1. low-cristobalite SiO₂ (101) facet terminated by single silanols at 4.9/nm², Fe atom (in FeHO; bonded to O, and to 2 O of the surface) of the adsorbed product of the step O-Fe(C5H5)* + H2O → O-Fe(OH)* + CpH (earlier: FeCp2 binds at O-H and loses Cp as CpH), adsorbed at an areal density of 0.61/nm²: r²SCAN ΔSCF on r²SCAN+rVV10 geometries (remark: not checked against measurements; the product may have lower forms; about the mean of a spin-split line; functionals disagree widely; less sure for a transition metal in a compound) initial-state part of the Fe 2p3/2 shift (relative to Fe bonded to 10 C in gaseous FeCp2) 1.43 eV